Task: estimate the LDA result for a sheet of GeSb2SeTe3 (+1.2% uniaxial strain in its plane, at right angles to a shortest lattice vector).
Answer: computed smallest direct gap 0.640 eV